First-principles data

Compound	System	Functional	Remark	Activation barrier from the adsorbed reactant [eV]	Energy of the transition state less that on the clean surface, both relative to the gas [eV]
reaction Ru(PhEt)(chd)* → Ru(cyclo[CH2CHCHCHCHCH])(PhEt)* + H* on Ru(0001) precovered with 5.0 H per nm²	1.59 nm² cell, PhEt: ethylbenzene, chd: 1,3-cyclohexadiene	optB88-vdW//rev-vdW-DF2	the same calculation in rev-vdW-DF2 missed its lab check on clean surfaces' barriers; the search may have missed a lower arrangement of the layer	1.08	0.10